Formula & System & Functional & Remark & Portion of the band attributable to the stated motion [%] \\
\hline
α-quartz SiO2(0001) (9.7 geminal silanols nm⁻²) & band of the rock of CH3 bonded to Si (mixed with the antisymmetric Si-C stretch of CH3 bonded to Si; the 2nd highest in wavenumber of 3 such; 2 modes per cell) at the reacting site after the step O-H* + SiMe3(NMe2) → O-SiMe3* + HNMe2, 1.4 nm² per periodic cell & r2SCAN+rVV10 & the product may have lower forms & 57 \\